{"formula": "KYTe2", "sg": "R-3m", "xc": "r2SCAN+rVV10, averaged at 300 K", "average effective mass of holes [m_e]": 0.53}
{"formula": "Na2MoSe4", "sg": "I-42m", "xc": "r2SCAN, averaged at 300 K", "average effective mass of holes [m_e]": 0.93}
{"formula": "YP8I3", "sg": "P-1", "xc": "r2SCAN+rVV10, averaged at 300 K", "average effective mass of holes [m_e]": 0.22}
{"formula": "BaO", "sg": "F-43m", "xc": "r2SCAN, averaged at 300 K", "average effective mass of holes [m_e]": 2.37}